Ga2AlAs3 (space group P3m1), biaxially strained by -1.6% in the (10-10) plane / DFT (PBE) / lowest optical phonon at the zone centre (negative if imaginary): 52.87 cm⁻¹
ZrTiMo2Si4 (space group Pmm2), +1% uniaxial strain along [001] / LDA (VWN) / density of states within about 0.2 eV of the Fermi level: 0.632 states/eV per atom